Relaxed structures from a DFT study of O on C's site at the C core of the 90° Shockley partial in SiC (F-43m)

They can include metastable forms and reference structures, such as a clean host or a free molecule. Learned potentials proposed many of the starting structures, and made any amorphous part.

The defect in the dipole's cell (C287OSi288), relaxed in r2SCAN:
576
Lattice="15.0888 -15.1411 0.0158 16.9147 15.1411 -0.0209 0 0 12.3218" pbc="T T T"
Si 17.458 -12.285 0.012
Si 13.837 -9.778 0.009
C 8.443 -7.883 0.015
C 13.824 -7.884 0.006
C 19.137 -7.87 0.005
Si 15.61 -7.254 0.006
Si 20.904 -7.258 0.009
C 15.648 -5.365 0.005
C 20.928 -5.382 0.013
Si 22.701 -4.799 0.047
Si 6.601 -4.694 0.01
Si 17.432 -4.736 0.005
C 22.763 -2.911 0.036
C 27.844 -2.921 0.011
C 6.524 -2.803 0.006
Si 2.873 -2.195 0.011
Si 14.036 -2.199 0.001
C 2.613 -0.308 0.032
C 14.296 -0.315 0.002
Si 0.809 0.322 0.003
Si 6.05 0.361 0.017
C 16.279 2.212 -0.004
C 27.265 2.155 0.001
C 11.072 2.345 -0.006
Si 29.043 2.83 -0.009
Si 12.826 2.897 0.001
C 18.154 4.735 -0.002
C 23.551 4.677 0.023
C 12.867 4.764 0.008
Si 25.352 5.33 0.002
Si 9.346 5.381 -0.007
Si 14.631 5.375 0.004
Si 19.95 5.356 0.001
C 9.343 7.237 0.008
C 14.637 7.254 0.009
C 19.967 7.254 0
Si 11.109 7.844 0.028
Si 16.402 7.888 0
Si 21.756 7.888 0.005
C 16.362 9.775 -0.003
C 21.731 9.79 -0.005
Si 12.833 10.349 0.012
Si 18.127 10.409 -0.007
C 18.028 12.299 -0.016
Si 14.471 12.906 -0.017
Si 10.915 0.498 0.138
Si 23.542 2.751 0.057
C 11.087 9.708 0.059
Si 24.53 -2.33 0.189
C 25.053 -0.506 0.599
Si 8.815 0.504 1.167
C 26.588 -0.497 1.312
C 9.411 -2.732 1.449
C 13.05 -12.936 1.544
Si 14.814 -12.295 1.549
C 14.738 -10.407 1.548
C 20.03 -10.367 1.532
Si 16.506 -9.771 1.548
C 11.131 -7.887 1.546
C 16.491 -7.886 1.546
C 21.776 -7.883 1.543
Si 12.931 -7.253 1.548
Si 18.26 -7.251 1.546
C 12.968 -5.353 1.547
C 18.292 -5.37 1.544
C 7.551 -5.297 1.546
Si 9.369 -4.661 1.508
Si 14.774 -4.73 1.545
C 20.151 -2.868 1.535
C 14.884 -2.838 1.544
Si 11.341 -2.152 1.526
Si 16.699 -2.205 1.536
C 22.173 -0.382 1.48
C 16.938 -0.319 1.522
Si 18.758 0.313 1.494
Si 30.172 0.312 1.51
C 3.26 2.229 1.534
C 13.649 2.219 1.542
C 18.962 2.2 1.523
C 8.449 2.319 1.468
Si 26.268 2.729 1.549
Si 15.427 2.849 1.54
Si 20.792 2.805 1.527
Si 4.982 2.903 1.518
Si 10.201 2.944 1.527
C 15.496 4.737 1.543
C 20.848 4.709 1.536
C 26.244 4.666 1.537
C 10.22 4.793 1.544
Si 6.696 5.4 1.511
Si 11.991 5.377 1.549
Si 17.275 5.369 1.539
C 17.291 7.261 1.541
C 22.668 7.252 1.546
Si 19.071 7.893 1.538
C 19.04 9.789 1.535
Si 15.463 10.394 1.539
Si 20.821 10.431 1.534
C 15.369 12.28 1.525
Si 17.108 12.93 1.524
C 16.884 14.821 1.517
Si 11.132 -9.803 1.551
Si 23.546 -7.299 1.562
Si 7.546 -7.23 1.557
C 23.545 -5.45 1.573
Si 20.063 -4.753 1.554
Si 25.294 -4.843 1.635
C 3.823 -2.812 1.555
Si 21.919 -2.269 1.558
Si 26.968 -2.331 1.56
Si 5.61 -2.144 1.568
C 5.335 -0.256 1.614
C 11.758 -0.299 1.59
Si 3.48 0.343 1.564
Si 13.502 0.327 1.559
C 24.383 2.106 1.649
Si 22.655 5.329 1.562
C 11.99 7.241 1.564
Si 13.749 7.87 1.551
C 13.715 9.748 1.555
C 25.267 -3 1.725
Si 23.921 0.235 1.863
C 9.093 -0.276 2.894
Si 8.603 -2.104 3.022
C 29.276 -0.337 3.009
Si 21.335 0.277 3.007
Si 27.402 0.266 2.962
Si 7.578 2.947 3.016
C 7.579 4.802 3.046
C 15.713 -12.927 3.088
Si 17.464 -12.286 3.093
C 12.051 -10.423 3.088
C 17.395 -10.403 3.087
Si 13.835 -9.782 3.087
Si 19.149 -9.76 3.082
C 8.444 -7.883 3.095
C 13.824 -7.888 3.086
C 19.131 -7.888 3.085
Si 15.607 -7.257 3.086
Si 20.894 -7.273 3.084
Si 10.238 -7.23 3.083
C 15.647 -5.368 3.085
C 20.903 -5.415 3.089
C 10.259 -5.303 3.07
Si 22.664 -4.845 3.1
Si 12.083 -4.705 3.087
Si 17.432 -4.734 3.084
Si 6.654 -4.637 3.093
C 22.676 -3.018 3.077
C 27.848 -2.904 3.107
C 12.167 -2.806 3.095
C 17.535 -2.849 3.076
C 6.646 -2.668 3.091
Si 2.865 -2.198 3.089
Si 14.029 -2.192 3.089
Si 19.317 -2.224 3.072
C 2.621 -0.307 3.087
C 14.298 -0.309 3.11
C 19.545 -0.333 3.052
Si 0.821 0.323 3.07
Si 10.867 0.347 3.092
Si 16.103 0.319 3.083
C 11.015 2.238 3.063
C 16.288 2.21 3.076
C 21.659 2.16 3.086
C 27.242 2.163 3.061
C 5.822 2.352 3.069
Si 18.088 2.844 3.068
Si 29.032 2.82 3.059
Si 12.791 2.852 3.078
C 12.847 4.735 3.088
C 18.16 4.737 3.075
C 23.547 4.683 3.124
Si 25.353 5.33 3.084
Si 9.343 5.397 3.079
Si 14.621 5.361 3.084
Si 19.956 5.36 3.077
C 14.629 7.244 3.089
C 9.339 7.251 3.091
C 19.978 7.267 3.077
Si 11.108 7.844 3.11
Si 16.397 7.882 3.082
Si 21.773 7.906 3.083
C 11.09 9.698 3.139
C 16.359 9.771 3.079
C 21.763 9.83 3.074
Si 12.827 10.356 3.1
Si 18.124 10.407 3.074
C 18.022 12.296 3.065
Si 14.465 12.916 3.058
Si 6.014 0.501 3.216
Si 23.53 2.76 3.179
Si 24.355 -2.346 3.27
C 23.85 -0.51 3.716
Si 8.107 0.511 4.252
C 22.31 -0.496 4.387
C 26.734 -0.381 4.546
C 13.036 -12.94 4.621
Si 14.808 -12.301 4.627
C 14.734 -10.411 4.629
C 20.029 -10.363 4.632
Si 11.15 -9.78 4.628
Si 16.503 -9.775 4.627
C 11.141 -7.874 4.623
C 16.488 -7.89 4.626
C 21.776 -7.878 4.626
Si 18.257 -7.255 4.625
Si 23.543 -7.282 4.642
Si 7.545 -7.23 4.635
Si 12.937 -7.248 4.625
C 12.973 -5.354 4.622
C 18.287 -5.378 4.625
C 7.551 -5.3 4.632
Si 20.055 -4.764 4.619
Si 9.367 -4.663 4.623
Si 14.777 -4.731 4.626
C 20.129 -2.894 4.612
C 3.806 -2.831 4.623
C 14.886 -2.843 4.623
C 9.404 -2.734 4.619
Si 21.89 -2.316 4.588
Si 26.958 -2.271 4.633
Si 16.695 -2.206 4.614
Si 5.575 -2.145 4.628
C 16.938 -0.322 4.616
Si 3.418 0.335 4.646
Si 13.439 0.338 4.647
Si 18.732 0.323 4.598
Si 30.151 0.309 4.57
C 3.253 2.229 4.622
C 13.639 2.22 4.622
C 18.952 2.211 4.609
C 8.438 2.322 4.551
Si 15.426 2.844 4.617
Si 20.773 2.832 4.606
Si 26.338 2.81 4.634
Si 4.978 2.91 4.621
Si 10.195 2.902 4.602
C 15.495 4.734 4.622
C 20.84 4.728 4.621
C 26.28 4.712 4.62
C 10.214 4.771 4.616
Si 22.649 5.344 4.646
Si 6.697 5.401 4.597
Si 11.984 5.369 4.631
Si 17.276 5.365 4.617
C 11.986 7.237 4.646
C 17.29 7.256 4.62
C 22.666 7.261 4.628
Si 13.748 7.866 4.632
Si 19.071 7.887 4.619
C 13.713 9.742 4.634
C 19.037 9.781 4.613
Si 15.461 10.396 4.619
Si 20.816 10.422 4.613
C 15.363 12.286 4.607
Si 17.107 12.931 4.604
C 16.886 14.824 4.584
C 23.541 -5.427 4.654
Si 25.296 -4.825 4.693
C 25.277 -2.974 4.744
Si 11.298 -2.154 4.651
C 5.162 -0.282 4.683
C 11.577 -0.269 4.695
C 24.556 2.142 4.734
Si 24.988 0.264 4.941
C 7.825 -0.283 5.962
Si 21.491 0.284 6.014
C 22.776 -2.914 6.137
Si 19.328 -2.203 6.134
Si 8.322 -2.137 6.093
C 19.622 -0.321 6.097
C 29.356 -0.34 6.126
Si 16.097 0.322 6.149
Si 27.565 0.264 6.079
C 21.692 2.178 6.121
C 5.874 2.258 6.146
Si 7.588 2.936 6.104
C 7.578 4.794 6.132
C 18.028 12.299 6.146
Si 14.463 12.907 6.148
C 15.708 -12.927 6.17
Si 17.458 -12.284 6.172
C 12.054 -10.415 6.17
C 17.395 -10.397 6.169
Si 13.837 -9.778 6.17
Si 19.148 -9.741 6.164
C 8.445 -7.879 6.176
C 13.824 -7.885 6.168
C 19.138 -7.868 6.165
Si 15.61 -7.254 6.168
Si 20.903 -7.252 6.163
Si 10.243 -7.239 6.164
C 15.647 -5.367 6.168
C 20.927 -5.374 6.171
C 10.274 -5.328 6.151
Si 22.696 -4.783 6.183
Si 6.602 -4.693 6.171
Si 12.094 -4.715 6.162
Si 17.431 -4.736 6.163
C 17.536 -2.851 6.158
C 27.829 -2.918 6.18
C 6.525 -2.802 6.167
C 12.197 -2.824 6.161
Si 2.874 -2.195 6.172
Si 14.036 -2.2 6.163
C 2.613 -0.308 6.193
C 14.296 -0.316 6.164
Si 0.809 0.322 6.165
Si 6.051 0.362 6.178
C 16.281 2.211 6.157
C 27.266 2.157 6.164
C 11.073 2.346 6.155
Si 18.081 2.842 6.151
Si 23.542 2.764 6.215
Si 29.044 2.831 6.153
Si 12.827 2.897 6.162
C 18.156 4.735 6.159
C 23.554 4.686 6.187
C 12.868 4.764 6.169
Si 25.353 5.335 6.163
Si 9.342 5.392 6.155
Si 14.632 5.375 6.164
Si 19.952 5.358 6.162
C 9.335 7.256 6.171
C 14.637 7.254 6.169
C 19.968 7.256 6.162
Si 11.104 7.853 6.188
Si 16.402 7.887 6.161
Si 21.757 7.889 6.166
C 11.075 9.719 6.22
C 16.363 9.775 6.158
C 21.732 9.791 6.156
Si 12.826 10.353 6.173
Si 18.128 10.409 6.154
Si 24.521 -2.323 6.328
Si 10.915 0.499 6.299
C 25.049 -0.504 6.754
Si 8.815 0.505 7.327
Si 21.754 -2.088 7.356
C 26.583 -0.496 7.474
C 9.411 -2.732 7.61
C 22.168 -0.321 7.632
Si 18.75 0.322 7.648
C 8.449 2.32 7.628
C 13.051 -12.936 7.706
Si 14.815 -12.294 7.71
C 14.739 -10.406 7.709
C 20.032 -10.363 7.694
Si 11.133 -9.802 7.711
Si 16.507 -9.77 7.709
C 11.131 -7.887 7.707
C 16.494 -7.884 7.708
C 21.775 -7.874 7.703
Si 12.932 -7.253 7.709
Si 23.539 -7.285 7.728
Si 7.546 -7.229 7.719
Si 18.263 -7.247 7.703
C 12.969 -5.354 7.709
C 18.301 -5.366 7.706
C 23.529 -5.407 7.749
C 7.551 -5.296 7.708
Si 9.369 -4.66 7.669
Si 14.775 -4.73 7.706
Si 20.069 -4.748 7.709
C 20.143 -2.866 7.708
C 3.824 -2.812 7.716
C 14.883 -2.839 7.708
Si 26.949 -2.327 7.728
Si 11.341 -2.152 7.687
Si 16.698 -2.205 7.7
Si 5.61 -2.143 7.729
C 16.936 -0.321 7.685
Si 3.48 0.344 7.725
Si 13.503 0.326 7.719
Si 30.172 0.312 7.671
C 3.261 2.23 7.694
C 13.65 2.219 7.702
C 18.965 2.205 7.687
Si 26.27 2.731 7.709
Si 15.428 2.848 7.699
Si 20.793 2.808 7.687
Si 4.983 2.906 7.679
Si 10.201 2.946 7.687
C 15.498 4.736 7.704
C 20.85 4.712 7.7
C 26.245 4.667 7.698
C 10.22 4.797 7.702
Si 22.655 5.332 7.724
Si 6.696 5.405 7.671
Si 11.991 5.379 7.708
Si 17.277 5.368 7.7
C 11.989 7.243 7.722
C 17.292 7.26 7.702
C 22.669 7.254 7.708
Si 13.75 7.87 7.71
Si 19.072 7.892 7.7
C 13.713 9.748 7.713
C 19.041 9.788 7.696
Si 15.463 10.394 7.699
Si 20.822 10.432 7.696
C 15.366 12.28 7.686
Si 17.107 12.93 7.684
C 16.884 14.821 7.679
Si 25.293 -4.838 7.795
C 5.335 -0.256 7.774
C 11.758 -0.299 7.75
C 24.383 2.107 7.812
C 25.214 -2.991 7.905
Si 23.927 0.24 8.014
C 9.093 -0.276 9.055
Si 27.402 0.266 9.122
C 15.715 -12.925 9.249
C 12.051 -10.423 9.249
C 17.398 -10.398 9.249
Si 13.835 -9.781 9.248
Si 19.153 -9.755 9.244
C 13.825 -7.888 9.247
C 19.14 -7.876 9.246
Si 15.609 -7.255 9.247
Si 20.905 -7.268 9.246
Si 10.238 -7.231 9.244
C 15.651 -5.366 9.245
C 10.258 -5.303 9.232
Si 12.083 -4.705 9.248
Si 17.438 -4.732 9.243
C 17.544 -2.848 9.24
Si 2.866 -2.197 9.249
Si 14.029 -2.192 9.25
Si 19.321 -2.216 9.238
Si 8.603 -2.104 9.182
C 2.622 -0.306 9.248
C 19.543 -0.332 9.21
C 29.274 -0.338 9.17
Si 0.822 0.324 9.231
Si 16.103 0.32 9.244
Si 21.324 0.277 9.169
C 11.016 2.238 9.222
C 16.288 2.21 9.237
C 27.242 2.161 9.222
C 5.822 2.353 9.23
Si 18.089 2.845 9.231
Si 29.033 2.82 9.22
Si 7.579 2.948 9.177
Si 12.792 2.852 9.238
C 12.848 4.734 9.246
C 18.16 4.737 9.238
C 7.58 4.805 9.206
Si 25.352 5.329 9.245
Si 9.344 5.398 9.238
Si 14.621 5.361 9.244
Si 19.957 5.359 9.24
C 14.63 7.244 9.248
C 19.978 7.265 9.239
Si 16.398 7.881 9.242
Si 21.772 7.906 9.244
C 16.36 9.77 9.239
C 21.763 9.83 9.236
Si 18.125 10.407 9.234
C 18.023 12.296 9.225
Si 14.462 12.915 9.216
Si 17.466 -12.284 9.254
C 8.443 -7.885 9.256
C 20.923 -5.381 9.255
Si 22.685 -4.916 9.302
Si 6.654 -4.637 9.254
C 27.84 -2.907 9.265
C 12.167 -2.806 9.257
C 6.646 -2.668 9.252
C 14.298 -0.309 9.272
Si 10.867 0.346 9.252
C 21.659 2.153 9.253
Si 23.528 2.758 9.339
C 23.547 4.68 9.286
C 9.339 7.256 9.25
Si 11.111 7.842 9.268
C 11.09 9.698 9.297
Si 12.83 10.353 9.259
Si 6.014 0.502 9.377
O 22.784 -3.123 9.492
Si 24.395 -2.347 9.456
C 23.838 -0.566 9.867
Si 8.107 0.51 10.412
C 22.302 -0.553 10.518
C 26.729 -0.388 10.704
Si 30.152 0.309 10.73
C 8.438 2.321 10.711
C 16.886 14.824 10.744
C 13.037 -12.939 10.782
Si 14.809 -12.3 10.788
C 14.735 -10.41 10.789
C 20.03 -10.362 10.793
Si 11.149 -9.783 10.789
Si 16.505 -9.773 10.789
C 11.14 -7.876 10.783
C 16.491 -7.887 10.787
C 21.779 -7.877 10.789
Si 18.259 -7.254 10.788
Si 23.551 -7.3 10.812
Si 7.545 -7.232 10.796
Si 12.936 -7.249 10.785
C 12.974 -5.354 10.782
C 18.292 -5.375 10.786
C 23.555 -5.437 10.831
C 7.55 -5.301 10.793
Si 20.057 -4.769 10.794
Si 9.366 -4.663 10.783
Si 14.778 -4.731 10.785
C 20.166 -2.898 10.764
C 3.806 -2.831 10.784
C 14.89 -2.843 10.784
C 9.403 -2.735 10.78
Si 26.965 -2.277 10.798
Si 11.297 -2.154 10.812
Si 16.7 -2.203 10.776
Si 5.575 -2.145 10.789
C 5.162 -0.282 10.843
C 16.941 -0.319 10.779
Si 3.418 0.335 10.807
Si 13.438 0.339 10.807
Si 18.736 0.319 10.76
C 3.253 2.23 10.783
C 13.638 2.221 10.782
C 18.95 2.206 10.774
Si 15.425 2.845 10.777
Si 20.771 2.822 10.773
Si 26.336 2.801 10.793
Si 4.978 2.91 10.782
Si 10.195 2.9 10.761
C 15.494 4.734 10.782
C 20.841 4.72 10.784
C 26.276 4.705 10.78
C 10.216 4.767 10.773
Si 22.648 5.341 10.807
Si 6.698 5.399 10.759
Si 11.985 5.367 10.789
Si 17.275 5.365 10.778
C 11.988 7.234 10.804
C 17.29 7.256 10.781
C 22.665 7.259 10.789
Si 13.749 7.864 10.791
Si 19.07 7.887 10.78
C 13.716 9.74 10.792
C 19.037 9.781 10.774
Si 15.463 10.395 10.778
Si 20.815 10.422 10.774
C 15.365 12.286 10.763
Si 17.108 12.932 10.762
Si 25.314 -4.842 10.862
C 25.274 -2.988 10.914
Si 21.894 -2.325 10.856
C 11.576 -0.269 10.855
C 24.549 2.121 10.888
Si 24.984 0.241 11.103
C 7.825 -0.283 12.122
Si 21.497 0.256 12.211
Si 27.565 0.262 12.241
C 15.708 -12.927 12.331
C 12.053 -10.416 12.331
C 17.394 -10.398 12.33
Si 19.147 -9.743 12.326
Si 10.242 -7.24 12.325
C 10.273 -5.329 12.311
Si 12.093 -4.715 12.323
C 12.197 -2.824 12.321
C 17.549 -2.847 12.314
Si 19.344 -2.217 12.311
Si 8.321 -2.138 12.254
C 19.634 -0.34 12.255
C 29.357 -0.341 12.285
Si 16.095 0.324 12.31
C 21.69 2.151 12.285
C 5.873 2.257 12.306
Si 18.078 2.842 12.313
Si 7.588 2.933 12.265
C 7.579 4.79 12.292
